DFT results

Formula & Space group & Case & Functional & Conduction band minimum below the vacuum level [eV] \\
\hline
molybdenum(IV) selenide & - & 2D sheet & DFT (PBE) & 3.69 \\
LiO$_4$I & I4$_1$/a & 2D sheet, 5L & PBEsol+D3 & 6.83 \\